MgSn2As2 (R-3m); OFR2; ΔEf -0.2 eV atom⁻¹
WCrF6 (R-3); PBEsol; ΔEf -2.2 eV atom⁻¹
scheelite-type bismuth(III) arsenate; HSE06; ΔEf -1.3 eV atom⁻¹ [expt.: BiAsO4 (phase not stated): formation enthalpy = -795.21 kJ/mol (298.15 K)]
Al4Pd3CoSr2 (P-4m2); MS-PBEl (remark: doubtful: it includes the strain energy of another functional's geometry); ΔEf -0.6 eV atom⁻¹